Simulation summary

When the (100) surface of LiBeP (P4/nmm) (3.6 Å film) is calculated with HSE06@PBE, the electron affinity χ is 2.0 eV.

When a (10$\bar{1}$0)-oriented YAl$_2$N$_3$ surface (P$\bar{3}$m1, #164) (thickness t = 13.4 Å) is calculated with PBE, the electron affinity χ is 1.9 eV.

When the (11-20) surface of Hf2CoCuGe2 (R3m) (8.2 Å film) is calculated with HSE06 (remark: doubtful: the step to a band edge, which was taken from another method's bands, may not hold here), the electron affinity χ is 3.9 eV.

When a (11$\bar{2}$0)-oriented 2H-Ge surface (6.1 Å layer with hydrogen surface passivation) is calculated with PBE, the electron affinity χ is 3.1 eV.

We ran revPBE+D3(BJ) on the (11-20) surface of Al2NP (P3m1) (7.0 Å film) and found that its electron affinity χ is 3.8 eV.

When a (100)-oriented BiCuSeO surface (P4/nmm, #129) (thickness t = 3.9 Å) is calculated with HSE06, the electron affinity χ is 3.2 eV.

We ran HSE06 on a neutral tellurium-on-selenium antisite (Te$_\text{Se}$) in a sheet of SbInSeTe$_2$ (supercell of 35 atoms) (remark: doubtful) and found that its electron affinity χ is 4.2 eV.

When a (001)-oriented GeSiO$_4$ surface (P2/c, #13) (thickness t = 9.3 Å) is calculated with PBE, the electron affinity χ is 4.3 eV.

When a (010)-oriented Sc$_2$TiSiO$_7$ surface (Cm, #8) (thickness t = 4.3 Å) is calculated with PBE, the electron affinity χ is 2.0 eV.

When the (11-20) surface of Pb2SeTe (R-3m) (9.0 Å film) is calculated with LDA, the electron affinity χ is 3.9 eV.

When the (111) surface of vacancy-ordered double perovskite Cs2SnCl6 (Fm-3m) (6.2 Å film) is calculated with r2SCAN, the electron affinity χ is 3.6 eV.

When a (11$\bar{2}$0)-oriented wurtzite BN surface (thickness t = 7.6 Å) is calculated with PBE, the electron affinity χ is 2.5 eV. In the lab, BN (cubic, F-43m) shows an electron affinity of -0.3 eV.

When a two-dimensional (2D) nanosheet of FeAlP₂S₆ is calculated with PBEsol, the electron affinity χ is 4.4 eV.

We ran HSE06@PBE on a sheet of Mo2TeSSe2 and found that its electron affinity χ is 3.5 eV.

When the (110) surface of SnS2 (I-42d) (12.2 Å film) is calculated with r2SCAN+D3(BJ), the electron affinity χ is 4.9 eV. In the lab, SnS2 (P-3m1) shows an electron affinity of 4.2 eV.

When a sheet of Sn2GeSe6 (C2/m) (2 layers) is calculated with LDA, the electron affinity χ is 5.6 eV.